First-principles data

Within rev-vdW-DF2, substitutional W at the Ta site 0.8 Å below the Si-terminated TaSi2(10-12) surface is found to have a r(W–nearest Ta) of 3.11 Å.